DFT results

Calculations on an isolated neutral Li–Ag atom pair (lowest-lying state found, unrestricted orbitals) with scalar-relativistic r2SCAN yield a total spin squared ⟨S²⟩ at an interatomic distance of 1.4 Å of 0.00, a total spin squared ⟨S²⟩ at an interatomic distance of 1.5 Å of 0.00, a total spin squared ⟨S²⟩ at an interatomic distance of 1.6 Å of 0.00, a total spin squared ⟨S²⟩ at an interatomic distance of 1.8 Å of 0.00 and a total spin squared ⟨S²⟩ at an interatomic distance of 2 Å of 0.00.
With ωB97M-V/SMD//B3LYP-D4, we obtain for the scission of the Si-N bond of Si(OH)3-N(SiH3)2 (a Si3N4 model cluster) by HF2⁻ in aqueous solution (1 M etchant, 3 more waters treated explicitly, associative channel) (remark: this method missed its lab check; ωB97M-V's Si-N barriers are far below those from measured etch rates) a gas-phase ΔEel part of the activation Gibbs energy at 25 °C of -86.6 kJ/mol, an implicit solvation term in ΔG‡ (25 °C) of 70.7 kJ/mol, a ΔZPE term of the free-energy barrier ΔG‡ at 25 °C of 17.1 kJ/mol, a thermal enthalpy contribution to ΔG‡ at 25 °C of -7.7 kJ/mol and a -TΔS term in the Gibbs free energy barrier at 25 °C of 72.5 kJ/mol.
Calculations on CH2C* dissociation into CH2* and C* on the Al/Rh-terminated RhAl(110) surface with harmonic transition-state theory on optB88-vdW//rev-vdW-DF2 (remark: the same calculation in rev-vdW-DF2 missed its lab check on barriers) yield a log10 of the rate constant of the forward reaction in s⁻¹ at 200 °C of -10.1, a log10 of the rate constant of the forward reaction in s⁻¹ at 300 °C of -6.1, a log10 of the rate constant of the forward reaction in s⁻¹ at 400 °C of -3.2 and a log₁₀(k_−1/s⁻¹), reverse step, per site with θ = 1 for each reacting adsorbate, T = 300 °C of 6.3.
Calculations on an adsorbed Au adatom on a free-standing single puckered layer of GeS with HSE06 hybrid DFT (remark: not checked against measurements) yield a binding energy of the free neutral atom to the sheet (positive if bound) of 1.27 eV.
Calculations on the band of the Si-O stretch of OH bonded to Si (mixed with the bend of OH bonded to Si; motion of the slab's own bonds; the lower in wavenumber of 2 such; 7 modes per cell) on hydroxylated α-cristobalite SiO2(101) (single silanols, 4.9 OH/nm²) (cell area 1.6 nm²) with rev-vdW-DF2 (remark: such values missed their lab check in r2SCAN+rVV10) yield a mean harmonic wavenumber weighted by IR intensity of 863 cm-1.
With HSE06 on r2SCAN geometries, we obtain for an O atom (of a hydroxyl; neighbours Ga at 2.00 Å (which has 3 O), Ga at 2.03 Å (5 O); H at 0.967 Å; 0.97 Å from the defect) at interstitial H (charge -1; as a hydroxyl; nearest metals Ga at 2.5 Å, Ga at 2.5 Å, Zn at 2.6 Å, Zn at 2.7 Å and Ga at 3.1 Å) in amorphous Ga-Zn-O with Ga:Zn = 2:1 (remark: such values missed their lab check; a learned potential made the glass; metals trap two of the electrons, and in HSE06 such forms are almost never as stable as charge +1; includes a lasting rearrangement of the glass; the sign means little, as η is near 1) a ¹⁷O quadrupole coupling constant (C_Q) of -6.37 MHz and an asymmetry ηQ of the quadrupole coupling tensor of 0.94.
Calculations on the CdCl⁺ + Cl dissociation pathway of isolated CdCl2⁺ with ωB97M-V//ωB97X-D3(BJ) (remark: not checked against measurements) yield a dissociation energy D_0 of 1.15 eV.
Calculations on an O atom (bonded to 2 In and 2 Zn; 3.59 Å from the defect) at an O vacancy holding one H (charge -1; as H on metal; the missing O was bonded to 1 In, 1 Ga and 1 Zn; nearest metals Zn at 1.6 Å, In at 2.0 Å, Ga at 2.5 Å, Zn at 3.1 Å and Zn at 3.5 Å) in a-InGaZnO4 model prepared by cooling at 270 K/ps with r2SCAN meta-GGA (remark: such values missed their lab check; a learned potential made the glass; it may ionize in a larger cell; metals trap two of the electrons, and in HSE06 such forms are almost never as stable as charge +1; includes a lasting rearrangement of the glass) yield a ¹⁷O quadrupole coupling constant (C_Q) of 1.42 MHz and an asymmetry ηQ of the quadrupole coupling tensor of 0.55.